Computed values

According to SCAN, AlGaIn2S6 in P-6m2 has a directional harmonic mean hole mass ⟨1/mh*⟩⁻¹ of 1.095 m₀.
At the PBE+D4 level, Al6P4AsSb in Cm shows a directional harmonic mean hole mass ⟨1/mh*⟩⁻¹ of 0.280 m₀.
According to r²SCAN+rVV10, AlGa5As6 in R3 has a directional harmonic mean hole mass ⟨1/mh*⟩⁻¹ of 0.176 m₀.
According to DFT (PBEsol), MgKSb in P4/nmm (-3% equibiaxial strain in (001)) (remark: doubtful) has a directional harmonic mean hole mass ⟨1/mh*⟩⁻¹ of 0.473 m₀.